Calculated properties

Crystal, Space group, Case, Functional, Remark, Result
Mg5S3Se2, No. 71, -, DFT-r2SCAN, -, hole conductivity effective mass (directional harmonic mean) 0.603 m₀
InSb3S2Te4, P1, "sheet, 1 layer", vdW-DF, -, hole conductivity effective mass (directional harmonic mean) 0.505 m₀
KRbSn2O3, R-3m, -, DFT (LDA), -, hole conductivity effective mass (directional harmonic mean) 0.200 m₀
AsNO, No. 9, -, DFT-PBEsol, doubtful, hole conductivity effective mass (directional harmonic mean) 2.095 m₀
orthorhombic AgCNS, -, -, DFT-PBEsol, -, hole conductivity effective mass (directional harmonic mean) 0.772 m₀
Na2TlPS4, No. 121, -, DFT (LDA), doubtful, hole conductivity effective mass (directional harmonic mean) 0.724 m₀
TiRuIrAl, F-43m, -, r2SCAN+SOC, -, hole conductivity effective mass (directional harmonic mean) 0.243 m₀
Ba2ThCu2Se5, No. 12, -, r2SCAN+D3(BJ)-ATM, -, hole conductivity effective mass (directional harmonic mean) 0.587 m₀
VPO5, No. 129, "nanosheet, 2 layers", DFT-r2SCAN, -, hole conductivity effective mass (directional harmonic mean) 1.559 m₀
Ag2AuGaF6, No. 12, -, DFT-r2SCAN, -, hole conductivity effective mass (directional harmonic mean) 2.426 m₀
W2S3Te, C2/m, "sheet, 2 layers", DFT (LDA), -, hole conductivity effective mass (directional harmonic mean) 0.597 m₀
CsLiSnCl6, P312, -, DFT-r2SCAN, doubtful, hole conductivity effective mass (directional harmonic mean) 5.026 m₀
AgCd2BSe4, I-4, -, TASK, -, hole conductivity effective mass (directional harmonic mean) 0.335 m₀
Rb3KThSe4, No. 1, -, DFT-r2SCAN, doubtful, hole conductivity effective mass (directional harmonic mean) 1.492 m₀
BiSbSSeTe, No. 6, -, r2SCAN+D3(BJ), -, hole conductivity effective mass (directional harmonic mean) 0.195 m₀; mixing energy relative to Sb2SSeTe and Bi2SSeTe in the P21/m structure 1.746 meV atom⁻¹
Zn2WMoN4, P-6m2, -, TM, doubtful: the gap is so narrow that the bands may be inverted, hole conductivity effective mass (directional harmonic mean) 0.745 m₀
CuAsF5, No. 15, "nanosheet, 2 layers", rVV10, not the ground state, hole conductivity effective mass (directional harmonic mean) 1.578 m₀; maximum local spin moment 0.726 Bohr magnetons
Pb5SSe2Te2, No. 107, -, r2SCAN+SOC, doubtful: the gap is so narrow that the bands may be inverted, hole conductivity effective mass (directional harmonic mean) 0.141 m₀
Y4Cd2MgZnAs4O4, No. 121, -, DFT-PBEsol, -, hole conductivity effective mass (directional harmonic mean) 0.378 m₀; polycrystalline shear modulus in the Voigt-Reuss-Hill approximation 36.47 GPa; Young's modulus (Voigt–Reuss–Hill average) 94.51 GPa; highest phonon frequency at q = 0 for the cell used in the calculation 538.8 cm-1; mixing energy relative to Y2CdZnAs2O2 and Y2CdMgAs2O2 in the P-4m2 structure 1.998 meV atom⁻¹; Poisson's ratio ν_H in the Hill approximation 0.296
KNa2YBr6, R3, -, SCAN, doubtful, hole conductivity effective mass (directional harmonic mean) 7.151 m₀
BaCa3Zn2N2Sb2, No. 6, -, WC, doubtful: the gap is so narrow that the bands may be inverted, hole conductivity effective mass (directional harmonic mean) 0.179 m₀
CsCuSe, Cmcm, -, r2SCAN+rVV10+SOC, doubtful, hole conductivity effective mass (directional harmonic mean) 0.659 m₀
RbBaBr3, No. 59, -, PBEsol+D3(BJ), doubtful, hole conductivity effective mass (directional harmonic mean) 3.008 m₀
BaCoTe2O8, No. 12, -, HISS, doubtful, hole conductivity effective mass (directional harmonic mean) 3.641 m₀